According to r2SCAN meta-GGA, hexagonal NbS (niobium monosulfide) in P-6m2, no. 187 has an electron-phonon resistivity at 300 K of 18.5 uOhm cm.
According to r2SCAN meta-GGA, hexagonal CsNi2In9 in P6/mmm, no. 191 has an electron-phonon resistivity at 300 K of 24.8 uOhm cm.
According to r2SCAN meta-GGA, tetragonal ScTi2Os3 in P4/mmm, no. 123 has an electron-phonon resistivity at 300 K of 5.3 uOhm cm.
According to r2SCAN meta-GGA, trigonal PdPtBi2 in P-3m1, no. 164 has an electron-phonon resistivity at 300 K of 13.4 uOhm cm.
At the DFT (PBEsol) level, NaCl-type indium monoselenide shows an electron-phonon resistivity at 300 K of 36.2 uOhm cm.
According to r2SCAN meta-GGA, tetragonal Rh3PtP2 in P-4m2, no. 115 has an electron-phonon resistivity at 300 K of 4.9 uOhm cm.
At the r2SCAN meta-GGA level, rhombohedral LiOsBe3Si in R3m, no. 160 shows an electron-phonon resistivity at 300 K of 35.9 uOhm cm.
According to r2SCAN meta-GGA, Ba3Al2Si2 in Immm has an electron-phonon resistivity at 300 K of 88.2 uOhm cm.
At the DFT (PBEsol) level, tetragonal BiThTe in P4/nmm, no. 129 shows an electron-phonon resistivity at 300 K of 16.1 uOhm cm.
According to DFT (PBEsol), SrCu in P63/mmc has an electron-phonon resistivity at 300 K of 12.7 uOhm cm.
At the DFT (PBEsol) level, tetragonal Sc2MgRu in P4/mmm, no. 123 shows an electron-phonon resistivity at 300 K of 16.1 uOhm cm.
At the r2SCAN meta-GGA level, SrSnAs in P4/nmm shows an electron-phonon resistivity at 300 K of 58.2 uOhm cm.
At the r2SCAN meta-GGA level, o-MAX TiMo2AlC2 shows an electron-phonon resistivity at 300 K of 52.7 uOhm cm.
At the DFT (PBEsol) level, rhombohedral Hf2GeTe2 in R-3m, no. 166 shows an electron-phonon resistivity at 300 K of 20.9 uOhm cm.
According to DFT (PBEsol), CaOsSi in P4/nmm has an electron-phonon resistivity at 300 K of 45.7 uOhm cm.
According to r2SCAN meta-GGA, trigonal ScTi2N3 in P-3m1, no. 164 has an electron-phonon resistivity at 300 K of 27.4 uOhm cm.
According to DFT (PBEsol), Ca2TlN in Cmcm has an electron-phonon resistivity at 300 K of 84.2 uOhm cm.
According to DFT (PBEsol), tetragonal ScNiAsH in P4/nmm, no. 129 has an electron-phonon resistivity at 300 K of 21.9 uOhm cm.
At the DFT (PBEsol) level, tetragonal YSbTe in P4/nmm, no. 129 shows an electron-phonon resistivity at 300 K of 25.6 uOhm cm.
According to DFT (PBEsol), YbBi2 in Cmcm has an electron-phonon resistivity at 300 K of 22.4 uOhm cm.
According to r2SCAN meta-GGA, ScPd3Ag in Cmmm has an electron-phonon resistivity at 300 K of 6.8 uOhm cm.
Measurements on TiO (α-TiO (NaCl type), Fm-3m) find a resistivity of 281 μΩ cm (298 K, high-temperature phase, quenched from 1100 C). At the DFT (PBEsol) level, ε-titanium monoxide shows an electron-phonon resistivity at 300 K of 23.7 uOhm cm.
According to DFT (PBEsol), rhombohedral YScS2 in R-3m, no. 166 has an electron-phonon resistivity at 300 K of 24.1 uOhm cm.
At the r2SCAN meta-GGA level, cubic CaRhH3 in Pm-3m, no. 221 shows an electron-phonon resistivity at 300 K of 1.9 uOhm cm.